{"formula": "AlN", "case": "Hf–Si defect pair (Hf_Al–Si_Al), charge +1, spin 1/2, about C1 symmetry, nucleus: Al with 4 N at 1.88 to 1.91 Å, 5.33 Å from the atom with the most spin", "xc": "HSE06", "remark": "sensitive to the k-mesh; rough, as it's sensitive to the k-mesh; the isotropic part lacks core polarization", "isotropic hyperfine parameter a for ²⁷Al [MHz]": 15.5, "²⁷Al anisotropic hyperfine constant b (A∥ = a + 2b) [MHz]": 0.68}